Computed values

- φ-In2Ag [I4/mcm]: DFT-PBE density of states within about 0.2 eV of the Fermi energy 0.424 states/eV per atom
- monoclinic NbVSi4 [C2/m]: DFT (r2SCAN) (remark: doubtful: the average over energy may be far from the value at the Fermi level itself, and can even change the other way) density of states within about 0.2 eV of the Fermi energy 0.335 states/eV per atom
- tetragonal SnKO3 [P4mm], applied [100]–[001] shear of +5.4%: rSCAN density of states within about 0.2 eV of the Fermi energy 0.974 states/eV per atom
- K2CuNbO4 [P-6m2]: DFT-PBE density of states within about 0.2 eV of the Fermi energy 0.185 states/eV per atom
- cubic SnTe [Fm-3m], lattice parameters set to GeTe values: DFT-PBEsol (remark: doubtful) density of states within about 0.2 eV of the Fermi energy 0.099 states/eV per atom
- ZnCdAl [P4mm], -2% uniaxial strain along [110]: SCAN density of states within about 0.2 eV of the Fermi energy 0.252 states/eV per atom, average band velocity magnitude at EF 10.87 10⁵ m/s
- hexagonal GaNaS2 [P-6m2], lattice parameters set to InGaS2 values: r²SCAN+D3(BJ) density of states within about 0.2 eV of the Fermi energy 0.632 states/eV per atom
- monoclinic BiInAu3 [P2/m], (001) in-plane biaxial strain of -2%: DFT-PBEsol (remark: doubtful: the k-mesh, or the interpolation on it, may be too coarse) density of states within about 0.2 eV of the Fermi energy 0.332 states/eV per atom
- tetragonal AlAuNi [I-4m2], lattice parameters set to NiCuAl values: DFT-PBE density of states within about 0.2 eV of the Fermi energy 0.505 states/eV per atom, average band velocity magnitude at EF 7.648 10⁵ m/s, highest spin magnetic moment among all atomic sites 0.000 μ_B
- monoclinic TiZr2HfSi4 [Pm]: revTPSS density of states within about 0.2 eV of the Fermi energy 0.260 states/eV per atom
- fcc Ag: DFT-PBE density of states within about 0.2 eV of the Fermi energy 0.275 states/eV per atom, average band velocity magnitude at EF 13.95 10⁵ m/s, G_Hill 27.49 GPa, Hill Young's modulus EH 74.91 GPa, second-order elastic constant C11 110.4 GPa, second-order elastic constant C12 80.77 GPa [experiment: shear modulus = 27 GPa (approximate), Young's modulus = 80 GPa (fcc), C11 = 120 GPa (fcc, single crystal, 298 K), C12 = 93.4 GPa (single crystal, 293 K)]
- cubic Nb [Im-3m]: DFT (r2SCAN) density of states within about 0.2 eV of the Fermi energy 1.470 states/eV per atom, average band velocity magnitude at EF 5.742 10⁵ m/s
- HfSTe, two-dimensional structure: LDA+SOC density of states within about 0.2 eV of the Fermi energy 0.251 states/eV per atom
- Pt6PbSb [P4/mmm], +1.5% uniaxial strain along [110]: RPBE density of states within about 0.2 eV of the Fermi energy 0.555 states/eV per atom, energy relative to the unstrained structure 0.954 meV atom⁻¹, applied uniaxial stress (σ > 0 for tension) 0.822 GPa
- trigonal AlNbTiC [P-3m1]: DFT-PBE density of states within about 0.2 eV of the Fermi energy 0.305 states/eV per atom
- cubic BaFeO3 [Pm-3m], +1% biaxial strain in the (001) plane, other dimensions held: DFT (r2SCAN) density of states within about 0.2 eV of the Fermi energy 0.135 states/eV per atom, spin polarization ratio near the Fermi energy 58.68 %, highest spin magnetic moment among all atomic sites 3.428 μ_B
- ZrNbO4 [P-4m2]: DFT (LDA) density of states within about 0.2 eV of the Fermi energy 0.636 states/eV per atom
- GeSSe, sheet, on the lattice of TiSSe: DFT (r2SCAN) density of states within about 0.2 eV of the Fermi energy 0.208 states/eV per atom
- MnP-type RhGe, uniaxial strain ∥ [100]: +1.6%: DFT (r2SCAN) density of states within about 0.2 eV of the Fermi energy 0.435 states/eV per atom, energy relative to the unstrained structure 2.420 meV atom⁻¹, applied uniaxial stress (σ > 0 for tension) 3.221 GPa
- rhombohedral AlZn [R-3m], (0001) in-plane biaxial strain of +3%: DFT-PBE density of states within about 0.2 eV of the Fermi energy 0.321 states/eV per atom, average band velocity magnitude at EF 14.00 10⁵ m/s, energy relative to the unstrained structure 7.966 meV atom⁻¹, mean biaxial stress (tension positive) 2.562 GPa
- monoclinic Co2Pd2GeSi3 [Pm]: r²SCAN+rVV10 density of states within about 0.2 eV of the Fermi energy 0.307 states/eV per atom
- rhombohedral TiWSi2 [R-3m]: DFT-PBEsol density of states within about 0.2 eV of the Fermi energy 0.575 states/eV per atom, average band velocity magnitude at EF 3.944 10⁵ m/s
- trigonal InCuPd [P3m1]: DFT-PBEsol density of states within about 0.2 eV of the Fermi energy 0.354 states/eV per atom
- trigonal GaInNAs [P3m1]: DFT (LDA) density of states within about 0.2 eV of the Fermi energy 0.108 states/eV per atom